formula, symmetry, method, mean atomic volume [Å3/atom]
trigonal PaHgPbBr6, P-31c, r2SCAN+rVV10, 40.1